isolated Bi adatom on clean wurtzite ZnO(10$\bar{1}$0), before reaction with the surface | r2SCAN+rVV10 (remark: this method missed its lab check) | binding energy against the free atom (positive if bound): 1.57 eV
a single Ni adatom on Mo(110), with half a layer of O in threefold hollows (2×1), including any reaction with the surface | RPBE (remark: the same calculation in r2SCAN+rVV10 missed its lab check; it reacts with the surface, and a lower structure may well be missing) | binding energy against the free atom (positive if bound): 3.16 eV
isolated Nb adatom on the clean p(2×2) buckled-dimer Si(100) surface, before reaction with the surface | PBEsol (remark: the same calculation in r2SCAN+rVV10 missed its lab check; the intact adatom is only metastable; the program warned about an electronic state) | binding energy against the free atom (positive if bound): 6.75 eV
single Nb adatom on bare rutile TiO2(110), before reaction with the surface | HSE06+D3(BJ)//r2SCAN+rVV10 (remark: the same calculation in r2SCAN+rVV10 missed its lab check; rests on an intact structure that is metastable against reacting with the surface; the program warned about an electronic state; depends on the slab's thickness) | binding energy against the free atom (positive if bound): 4.18 eV
single Sb adatom on a clean WC(0001) slab terminated by W, before reaction with the surface | r2SCAN+rVV10 (remark: this method missed its lab check) | binding energy against the free atom (positive if bound): 4.64 eV
single Rh adatom on bare hexagonal La2O3(0001), before reaction with the surface | HSE06+D3(BJ)//r2SCAN+rVV10 (remark: the same calculation in r2SCAN+rVV10 missed its lab check) | binding energy against the free atom (positive if bound): 2.14 eV
single W adatom on α-cristobalite SiO2(101) with 2.4 OSiMe3 and 2.4 OH per nm², before reaction with the surface | r2SCAN+rVV10 (remark: this method missed its lab check; may include a change of the surface itself; an atom lies within the surface; rests on an intact structure that is metastable against reacting with the surface) | binding energy against the free atom (positive if bound): 0.53 eV
single Fe adatom on monolayer MoSe$_{2}$, before reaction with the surface | r2SCAN+rVV10 (remark: this method missed its lab check) | binding energy against the free atom (positive if bound): 1.66 eV
isolated Sb atom on W(110) with a (2×1) O superstructure (1/2 ML, triply coordinated hollow sites), before reaction with the surface | PBEsol (remark: the same calculation in r2SCAN+rVV10 missed its lab check) | binding energy against the free atom (positive if bound): 3.70 eV
single Ni adatom on β-Si3N4(10-10) with 4.5 NH2 and 4.5 NH per nm², before reaction with the surface | PBEsol (remark: the same calculation in r2SCAN+rVV10 missed its lab check; may include a change of the surface itself; an atom lies within the surface) | binding energy against the free atom (positive if bound): 2.59 eV
a single W adatom on bare monoclinic WO3(001), unreacted with the surface | HSE06+D3(BJ)//r2SCAN+rVV10 (remark: the same calculation in r2SCAN+rVV10 missed its lab check; may include a change of the surface itself; an atom lies within the surface; rests on an intact structure that is metastable against reacting with the surface) | binding energy against the free atom (positive if bound): 5.79 eV
Ag adatom on Rh(111), before reaction with the surface | r2SCAN+rVV10 (remark: this method missed its lab check; the slab's magnetism may be an artefact) | binding energy against the free atom (positive if bound): 2.87 eV
isolated Co adatom on the bare RuAl(110) surface, before reaction with the surface | RPBE (remark: the same calculation in r2SCAN+rVV10 missed its lab check) | binding energy against the free atom (positive if bound): 3.44 eV
a single Fe adatom on monolayer WS2, unreacted with the surface | PBEsol (remark: the same calculation in r2SCAN+rVV10 missed its lab check) | binding energy against the free atom (positive if bound): 2.57 eV
one Bi atom adsorbed on θ-TaN(0001) with NH occupying every site of the next N layer, before reaction with the surface | r2SCAN+rVV10 (remark: this method missed its lab check; the intact adatom is only metastable; the program warned about an electronic state; the slab's magnetism may be an artefact; an idealized termination) | binding energy against the free atom (positive if bound): 0.43 eV
isolated Nb adatom on the bare ZrN(100) surface, before reaction with the surface | r2SCAN+rVV10 (remark: this method missed its lab check) | binding energy against the free atom (positive if bound): 3.87 eV
isolated Mg adatom on the bare RuO$_{2}$(110) surface, before reaction with the surface | r2SCAN+rVV10 (remark: this method missed its lab check; the slab's magnetism may be an artefact) | binding energy against the free atom (positive if bound): 3.53 eV